DFT results

Compound  Space group  Case  Functional  Result
O6 Pd1 Pt2 Sr1  Cmmm, #65  biaxial ε∥ = +3%, (100) plane  SOGGA  DOS within ~0.2 eV of EF 0.301 states/eV per atom; energy relative to the unstrained structure 18.02 meV/atom; mean in-plane stress (negative in compression) 7.717 GPa
As1 La1 O6 Ra2  Fm-3m, #225  -  r2SCAN  static dielectric constant ε0 21.3
PdGeTe  F-43m  -  r2SCAN  ΔEf -0.16 eV per atom
inverse Heusler Fe2CoSi  F-43m  -0.75% biaxial strain in the (001) plane  r2SCAN  lowest optical phonon frequency at Γ (imaginary shown as negative) 273.0 cm^-1